Computed values

DFT (r2SCAN) run on HP-bismuth oxide in P31c, (10-10) in-plane biaxial strain of +1.6%, no out-of-plane cell relaxation finished: energy difference ΔE with respect to the unstrained lattice = 2.467 meV/atom, direction-averaged in-plane stress σ_ip (positive for tension) = 1.430 GPa
GFN1-xTB (tight binding) run on InAl2P2As in P3m1, +4.5% biaxial strain in the (10-10) plane, other dimensions held finished: energy difference ΔE with respect to the unstrained lattice = 40.59 meV/atom, direction-averaged in-plane stress σ_ip (positive for tension) = 5.663 GPa
DFT-PBEsol run on Ba2Cu3AgO4 in C2/m, ε_[010] = +2%, uniaxial finished: energy difference ΔE with respect to the unstrained lattice = 1.590 meV/atom, stress along the uniaxial loading direction (positive for tension) = 1.512 GPa
DFT (r2SCAN) run on InGaAl2N4 in Amm2, -1% biaxial strain in the (001) plane finished: energy difference ΔE with respect to the unstrained lattice = 1.949 meV/atom, direction-averaged in-plane stress σ_ip (positive for tension) = -2.533 GPa
PBEsol+D3(BJ) run on Ba2HfSe4 in I4/mmm, ε_biax = +0.5% in the (001) plane finished: energy difference ΔE with respect to the unstrained lattice = 0.619 meV/atom, direction-averaged in-plane stress σ_ip (positive for tension) = 0.662 GPa
PET-OMAD-S+D3(BJ) (machine-learned potential) run on CsMgAgS2 in Cmme, ε_biax = +1.5% in the (010) plane finished: energy difference ΔE with respect to the unstrained lattice = 1.920 meV/atom, direction-averaged in-plane stress σ_ip (positive for tension) = 0.798 GPa
rev-vdW-DF2 run on 2H-tungsten diselenide, +6.75% [1-100]/[11-20] shear strain finished: energy difference ΔE with respect to the unstrained lattice = 22.45 meV/atom, shear stress τ = 5.089 GPa
DFT (r2SCAN) run on ordered HgSe0.75Te0.25 in R3m, ε_biax = +2.4% in the (11-20) plane finished: energy difference ΔE with respect to the unstrained lattice = 7.531 meV/atom, direction-averaged in-plane stress σ_ip (positive for tension) = 1.647 GPa